DFT results

| Compound | Space group | Case | Functional | Remark | Result |
|---|---|---|---|---|---|
| monoclinic As2Se3 | P21/c | interstitial Ti | DD-RSH-CAM | a lower state may be missing; this method missed its lab check | most positive thermodynamically stable charge state 3 e; lowest stable charge state q -2 e |
| ZrNi4Zn | F-43m | r2SCAN structure | LAK | - | product of bulk resistivity and electron mean free path, ρ₀λ, for constant mean free path 15.5 ×10⁻¹⁶ Ω m² |
| gaseous MoCpBr⁺ | - | quartet, cation of: bromo(cyclopentadienyl)molybdenum | ωB97M-V//ωB97X-D3(BJ) | the doublet is spin-contaminated, so the true gap may differ much | electronic spin-state splitting E_doublet − E_quartet 0.54 eV |
| gaseous AlOF2 | - | name: difluorooxoaluminium | ωB97M-V//ωB97X-D3(BJ) | not checked against measurements | vertical IP 12.97 eV; adiabatic ionisation energy 12.04 eV; vertical first electron affinity 2.89 eV; adiabatic electron affinity (AEA) 3.35 eV; vertical detachment energy of the anion 3.78 eV |
| bare Cu(111) | - | MoCl5 adsorbed on a full inhibitor layer of acetylacetone (enol) (bound by Hacac → C5H7O2* + ½ H2; 2.7 per nm²), 1.48 nm² cell | transition-state theory on rev-vdW-DF2//r2SCAN+rVV10 | not checked against measurements; the inhibitors move aside, over an unknown barrier; with estimated vibrations | Arrhenius activation energy E_a,des for desorption of the intact molecule, T = 400 °C 2.85 eV; decadic logarithm of the molecular desorption rate constant in s⁻¹ at 250 °C -9.7; decadic logarithm of the molecular desorption rate constant in s⁻¹ at 400 °C -3.6; decadic logarithm of the molecular desorption rate constant in s⁻¹ at 550 °C 0.3 |
| silyl-transfer reaction HfCl4 + SiH4 → Hf(SiH3)Cl3 + HCl in the gas phase | - | - | r2SCAN-D4//ωB97X-D3(BJ) | not checked against measurements; the saddle lies below the separated products | ΔH‡(298 K) relative to separated reactants on the singlet surface 186.8 kJ mol⁻¹ |
| Si(001)-2×1 surface without adsorbates | - | band of the bend of SiH bonded to C and two Si (the lower in wavenumber of 2 such; one mode per cell) at the reacting site after the step SiH4(g) → SiH3* + H* (at the two atoms of one dimer (bare Si and bare C)), 2.4 nm² cell | PBEsol | not checked against measurements; the product may have lower forms | infrared intensity I_⊥ (per cell, field perpendicular to the surface plane) 0.0 km/mol |
| 1,3-dimethylimidazol-2-ylidene adsorbed on hydroxylated monoclinic ZrO2(-111), with 4.5 bridging OH per nm² | - | coverage 0.75 per nm², intact | rev-vdW-DF2//r2SCAN+rVV10 | not checked against measurements; a bond of the surface opens | binding energy to the surface (negative if bound) -1.41 eV |
| perovskite CaTiO3 with 1 Sc for Ti and 1 Nb for Ti in 8 formula units | - | lowest arrangement found, stress-free, space group P1, pseudocubic axes a ≤ b ≤ c, single domain at 0 K and fixed strain | LDA | the same calculation in r2SCAN+rVV10 missed its lab check; the cell is polar, so this may be a frozen ferroelectric's response; r2SCAN+rVV10 overestimates undoped CaTiO3's permittivity | lowest principal value of the static dielectric constant κ 139; middle eigenvalue of the static dielectric tensor 177; static relative permittivity ε_r (maximum principal value) 247 |
| CoAl (cobalt aluminide) | Pm-3m, cubic | unsupported (111) film with a thickness of 3.02 nm, made, 37 atomic layers, both faces Al-terminated | RPBE on rescaled PBEsol geometries | not checked against measurements | energy per atom relative to the bulk crystal at 0 K (excess atoms referenced to Al metal) 0.079 eV per atom; excess energy normalised by nominal surface area (T = 0 K, extra atoms referred to aluminum metal) 1.64 J/m2 |
| gas-phase negative ion formation via e⁻ + SbH2(SH) → SbH(SH) + H⁻ | - | - | r2SCAN-D4//ωB97X-D3(BJ) | not checked against measurements | 0 K thermochemical threshold energy 1.89 eV |
| gas-phase reaction ZrCl3(OSiMe3) → ZrCl3 + OSiMe3 | - | - | PBE0-D3(BJ) | - | Zr-O bond distance to the departing ligand in the reactant complex 1.872 angstrom; summed Wiberg-Mayer bond order to the departing ligand 1.16; relaxed force constant (1/compliance constant) of the scissile bond 441 N/m; q_Bader(LG), reactant (LG = leaving group) -0.55 e; vertical bond dissociation energy, electronic energy only 579 kJ mol⁻¹ |
| clean AlN(10-10) | - | reaction SiH4(g) → SiH3* + H* (dissociative adsorption; SiH3 goes to the Al atom and H to the N atom) at two top atoms that surface each other across a trough (bare Al and bare N), 1.23 nm² cell | HSE06-D3(BJ)//r2SCAN+rVV10 | not checked against measurements | E_ads before reaction (negative = bound) -0.66 eV; reaction energy relative to the separated reactants -1.82 eV |
| monoclinic (P21/c) HfO2 with Y on 3.12% of the cation sites and Ta on 3.12% of the cation sites | - | stress-free, one quasi-random Hf30YTaO64 cell | r2SCAN+rVV10 | - | density 10.050 g/cm3; effective polar phonon frequency ω_eff 344 cm⁻¹ |
| amorphous In-Zn oxide (In:Zn = 1:1) | - | In atom (bonded to 6 O at 2.12 to 2.41 Å), defect-free, quenched sample 3 | LAK on r2SCAN geometries | such values missed their lab check, which had only other elements; a learned potential made the glass | ¹¹⁵In NMR quadrupolar coupling parameter C_Q 201 MHz |
| AlMe2(OiPr) adsorbed on bare Co(0001) | - | coverage 0.68 per nm², reacted: split into AlC4H10O (on Co) and CH3 (on Co), 1 Al-C bond opened | vdW-DF2 | the same calculation in r2SCAN+rVV10 missed its lab check; counts from the monomer, though the vapour can be largely dimers; other products may be lower | reactive adsorption energy from the gas (negative if exothermic) -0.80 eV |